First-principles data

When an In atom (bonded to 5 O; 2.65 Å from the defect) at interstitial H (charge -1; as a hydroxyl; nearest metals Ga at 2.4 Å, Zn at 2.6 Å, In at 2.6 Å, Ga at 3.0 Å and Ga at 3.1 Å) in InGaZnO4 (amorphous, low density, 4.75 g/cm³) is calculated with r2SCAN (remark: not checked against measurements; a learned potential made the glass; metals trap two of the electrons, and in HSE06 such forms are almost never as stable as charge +1; includes a lasting rearrangement of the glass; without the cell's charged background, about 0.2 eV higher per unit of positive charge; with the core hole its sign may differ), the initial-state In 1s core-level shift (CLS) from the mean In binding energy in the defect-free film is -0.27 eV and the In 1s binding energy shift without final-state effects, relative to the same atom in the absence of the defect is 0.44 eV.